DFT results

Formula	Symmetry	Theory	Result
Rb2Ca8Si3As2	R-3m, No. 166	DFT (r2SCAN)	density 2.46 g/cc; E_compound − E_competing phases 53 meV atom⁻¹; cohesive energy of the solid 3.23 eV/atom
KLa4Ti12Bi18	Cmmm, No. 65	r2SCAN+rVV10	density 9.03 g/cc; E_compound − E_competing phases 5 meV atom⁻¹; cohesive energy of the solid 4.05 eV/atom; Fermi-level density of states 0.50 per eV per atom
Ag3Mg6ZnAl2Te12	I-42m, No. 121	DFT (r2SCAN)	density 4.56 g/cc; E_compound − E_competing phases 38 meV atom⁻¹; cohesive energy of the solid 2.97 eV/atom; Fermi-level density of states 0.42 per eV per atom
Nb2Sn2C	R-3m, No. 166	r2SCAN+rVV10	density 8.31 g/cc; cohesive energy of the solid 5.98 eV/atom; Fermi-level density of states 0.463 per eV per atom
ScTi5N3	Imma, No. 74	DFT (r2SCAN)	density 4.60 g/cc; E_compound − E_competing phases 49 meV atom⁻¹; cohesive energy of the solid 6.06 eV/atom; Fermi-level density of states 0.48 per eV per atom
Co21Zn2C6	Fm-3m, No. 225	DFT (PBEsol)	density 9.02 g/cc; E_compound − E_competing phases 50 meV atom⁻¹; Fermi-level density of states 1.06 per eV per atom
Rb3Nb8O12	I4/mmm, No. 139	DFT (PBEsol)	density 5.90 g/cc; E_compound − E_competing phases 70 meV atom⁻¹; Fermi-level density of states 0.27 per eV per atom
Mg7Be7Al3Si16P31	P1, No. 1	LAK	density 2.33 g/cc; E_compound − E_competing phases 124 meV atom⁻¹; Fermi-level density of states 0.04 per eV per atom
BaBeO2	Cmce	DFT (r2SCAN)	density 5.69 g/cc; E_compound − E_competing phases -8 meV atom⁻¹; cohesive energy of the solid 5.80 eV/atom
AgMgZnAlTe4	Pc	r2SCAN+rVV10	density 5.00 g/cc; E_compound − E_competing phases 10 meV atom⁻¹; cohesive energy of the solid 3.13 eV/atom
YMnGe	P-62m, No. 189	DFT (r2SCAN)	density 5.99 g/cc; E_compound − E_competing phases 31 meV atom⁻¹; cohesive energy of the solid 4.43 eV/atom; Fermi-level density of states 0.56 per eV per atom
NaBiHf2O6	R3	DFT (r2SCAN)	density 8.48 g/cc; E_compound − E_competing phases 19 meV atom⁻¹; cohesive energy of the solid 6.18 eV/atom
FeCo2P3	Pnma, No. 62	DFT (r2SCAN)	density 6.60 g/cc; E_compound − E_competing phases -4 meV atom⁻¹; cohesive energy of the solid 4.54 eV/atom; Fermi-level density of states 0.25 per eV per atom
In2SiO5	Pnnm	r2SCAN+rVV10	density 4.95 g/cc; E_compound − E_competing phases 88 meV atom⁻¹; cohesive energy of the solid 5.31 eV/atom
CuBe2AlS4	Pmn2_1, No. 31	DFT (r2SCAN)	density 3.00 g/cc; E_compound − E_competing phases 28 meV atom⁻¹; cohesive energy of the solid 4.43 eV/atom
SmRu2Si2	Pnma, No. 62	DFT (r2SCAN)	density 8.13 g/cc; E_compound − E_competing phases 85 meV atom⁻¹; Fermi-level density of states 0.41 per eV per atom